DFT results

PBE+D3 gives a nanosheet of As₂Br₂ClI₃ (remark: doubtful) an E_vac − E_VBM of 6.35 eV.
DFT (PBEsol) predicts that a nanosheet of germanium selenide (GeSe) (uniaxial strain of -1% in the sheet plane, transverse to the shortest primitive vector) has an E_vac − E_VBM of 4.27 eV.
r2SCAN meta-GGA predicts that a nanosheet of bismuth sulfide (Bi₂S₃) has an E_vac − E_VBM of 6.65 eV.
r2SCAN meta-GGA predicts that a sheet of CdTeMoO6 has an E_vac − E_VBM of 8.33 eV.
optB88-vdW gives a nanosheet of lead selenide (PbSe) (isotropic in-plane strain of +4.8%) an E_vac − E_VBM of 5.10 eV.
LAK gives a nanosheet of tungsten ditelluride (WTe₂) an E_vac − E_VBM of 4.71 eV.
SCAN predicts that a sheet of Sn2SO (-2% biaxial strain in its plane) (remark: doubtful) has an E_vac − E_VBM of 5.17 eV.
PW91 predicts that a sheet of CaO has an E_vac − E_VBM of 3.46 eV.
DFT (PBE) predicts that a sheet of In3GaSe4 (+1% biaxial strain in its plane) (remark: doubtful) has an E_vac − E_VBM of 5.84 eV.
DFT (PBEsol) gives a nanosheet of In₂GaSb₃S₉ (remark: doubtful) an E_vac − E_VBM of 5.58 eV.
r2SCAN meta-GGA gives a sheet of PbO an E_vac − E_VBM of 4.94 eV.
DFT (PBEsol) predicts that a nanosheet of scandium(III) telluride (Sc₂Te₃) has an E_vac − E_VBM of 5.20 eV.
DFT (PBE) predicts that a nanosheet of ordered Mg₀.₅Cd₀.₅Cl₂ has an E_vac − E_VBM of 7.97 eV.
r2SCAN meta-GGA gives a sheet of GeBi2Te4 (+2% biaxial strain in its plane) an E_vac − E_VBM of 5.49 eV.
DFT-LDA predicts that a nanosheet of SnCdO₂ (tin cadmium oxide) (remark: doubtful) has an E_vac − E_VBM of 5.06 eV.
WC predicts that a sheet of Bi2Te3 has an E_vac − E_VBM of 5.30 eV.
DFT (PBEsol) predicts that a nanosheet of CdPb₅O₆ (cadmium lead oxide) (lattice fixed to that of CdSn₅O₆) (remark: doubtful) has an E_vac − E_VBM of 4.80 eV.
r2SCAN meta-GGA predicts that a nanosheet of ordered PbS₀.₅Se₀.₅ (remark: doubtful) has an E_vac − E_VBM of 4.38 eV.
HSE06@PBE gives a sheet of W2MoS3Se3 (+3.6% uniaxial strain in its plane, at right angles to a shortest lattice vector) (remark: doubtful) an E_vac − E_VBM of 5.54 eV.
DFT (PBEsol) gives a nanosheet of ordered Hf₀.₅Zr₀.₅Se₂ an E_vac − E_VBM of 5.49 eV.
r2SCAN meta-GGA gives a nanosheet of HfZrTiSe₆ (hafnium zirconium titanium selenide) (isotropic in-plane strain of +2.4%) an E_vac − E_VBM of 5.95 eV.
r2SCAN meta-GGA gives a nanosheet of In₃Se₂S an E_vac − E_VBM of 6.33 eV.
DFT (PBE) gives a nanosheet of MoSTe (isotropic in-plane strain of +2%) (remark: doubtful) an E_vac − E_VBM of 4.32 eV.
HSE06@PBE predicts that a sheet of WSeTe (+1% uniaxial strain along a shortest lattice vector) has an E_vac − E_VBM of 4.95 eV.
HSE06@PBE gives a nanosheet of ordered W₀.₅Mo₀.₅S₂ (lattice fixed to that of WMoSe₄) an E_vac − E_VBM of 5.75 eV.
HSE06 hybrid DFT predicts that a sheet of H2FeO2 (-0.5% biaxial strain in its plane) has an E_vac − E_VBM of 2.47 eV.
r²SCAN+D3(BJ) gives a nanosheet of arsenic trisulfide (As₂S₃) (uniaxial strain of +2% in the sheet plane, transverse to the shortest primitive vector) an E_vac − E_VBM of 5.88 eV.
r2SCAN meta-GGA gives a sheet of GeSb2S4 (remark: doubtful) an E_vac − E_VBM of 5.12 eV.
HSE06@PBE predicts that a nanosheet of tin monosulfide (SnS) (isotropic in-plane strain of -1.5%) has an E_vac − E_VBM of 4.82 eV.
revPBE predicts that a nanosheet of molybdenum disulfide (MoS₂) has an E_vac − E_VBM of 5.74 eV.
DFT-LDA gives a nanosheet of CdPb₃O₄ (cadmium lead oxide) (isotropic in-plane strain of +0.8%) (remark: doubtful) an E_vac − E_VBM of 4.33 eV.
WC gives a nanosheet of ZrSSe an E_vac − E_VBM of 5.76 eV.